{"formula": "ScAlGa", "sg": "I4/mmm, tetragonal", "xc": "rVV10", "D(E) averaged from about 0.2 eV below to about 0.2 eV above E_F [states/eV per atom]": 0.526}
{"formula": "Hf₄PtCo", "sg": "P4/mmm, tetragonal", "xc": "r2SCAN", "D(E) averaged from about 0.2 eV below to about 0.2 eV above E_F [states/eV per atom]": 0.656, "DOS spin polarization near E_F [%]": -4.97, "highest spin magnetic moment among all atomic sites [Bohr magnetons]": 1.402}
{"formula": "Ba₂Ag", "sg": "Amm2, orthorhombic", "xc": "HISS", "D(E) averaged from about 0.2 eV below to about 0.2 eV above E_F [states/eV per atom]": 0.759, "average band velocity magnitude at E_F [10⁵ m/s]": 4.271}
{"formula": "Ta₂Se₃", "sg": "P2₁/m, monoclinic", "case": "+2.4% biaxial strain in the (100) plane, other dimensions held", "xc": "r2SCAN+SOC", "D(E) averaged from about 0.2 eV below to about 0.2 eV above E_F [states/eV per atom]": 0.398}